When 1T-tantalum(IV) sulfide [P-3m1] is calculated with DFT (r2SCAN), the root-mean-square Fermi velocity is 5.94 10⁵ m/s, the plasma frequency along a is 5.70 eV, the plasma frequency along b is 5.70 eV, the plasma frequency along c is 2.07 eV and the mean plasma frequency within the layers in r2SCAN is 5.70 eV.
When PtZn4 intermetallic [Cm] is calculated with DFT (r2SCAN), the root-mean-square Fermi velocity is 6.26 10⁵ m/s, the plasma frequency along a is 4.08 eV, the plasma frequency along b is 4.65 eV and the plasma frequency along c is 4.21 eV.